When $\mathrm{N_{i}}^{0}$ in Au$_5$SiSb (space group P4/mmm, No. 123) (28-atom supercell, referenced to the pure elements) is calculated with MACE-MPA-0 (machine-learned potential), the ΔE$_f$ is 1.75 eV. We ran PET-OMat-S (machine-learned potential) on FeCo4Al3 (space group P4/mmm) and found that its G$_{Hill}$ is 98.78 GPa, its E$_{VRH}$ is 248.7 GPa, its elastic tensor component C$_{11}$ is 255.6 GPa, its elastic tensor component C$_{12}$ is 128.9 GPa, its elastic tensor component C$_{13}$ is 131.8 GPa and its elastic tensor component C$_{33}$ is 249.6 GPa. We ran HSE on a (11$\bar{2}$0) slab of Mg$_2$Zn$_3$S$_3$Te$_2$ (space group R3m, No. 160) (slab thickness = 6.1 Å) and found that its specific surface energy is 0.37 J m⁻². When Mo substituting for Ta in TaWGe (space group P31m) (1 in 9) is calculated with GAM, the DOS within ~0.4 eV of E$_F$ is 0.382 states/eV per atom. When a neutral Si-on-Rh antisite in TiRh2Si (space group I4/mmm) (32-atom cell) is calculated with GGA-PBEsol, the DOS within ~0.4 eV of E$_F$ is 0.527 states/eV per atom. When a (110) film of HoPO4 (about 10 Å thick, with S for the outermost O) is calculated with r²SCAN, the electron affinity (EA) is 5.66 eV. We ran HSE06+D3 on Sc$_8$Se$_6$Te$_5$S (space group Pm, No. 6) and found that its calculated E$_{gap}$ is 1.18 eV. We ran optB88-vdW on TaNb$_6$Pd (space group I4/mmm, No. 139) and found that its DOS within ~0.4 eV of E$_F$ is 0.943 states/eV per atom. When the (100) surface of Hf2CoSn (space group P21/m) (16.3 Å film) is calculated with HSEsol (remark: doubtful: it includes the strain energy of another functional's geometry), the specific surface energy is 1.53 J m⁻². When C40 VSi2 (space group P6222) is calculated with SCAN (remark: doubtful: it includes the strain energy of another functional's geometry), the formation energy from the elements is -0.43 eV atom⁻¹. As measured, it has a formation enthalpy of -122 kJ/mol (298 K, Knudsen effusion mass spectrometry). We ran r²SCAN on a (1 0 0) slab of Cs$_2$SnCl$_2$At$_2$ (space group I4/mmm, No. 139) (slab thickness = 13.9 Å) and found that its electron affinity (EA) is 2.79 eV. When $\mathrm{Se_{Si}}^{0}$ (next to 2 Se and 2 Si) in a sheet of Si$_2$Se (simulation box of 24 atoms) is calculated with HSE12s (remark: doubtful), the electron affinity (EA) is 4.72 eV.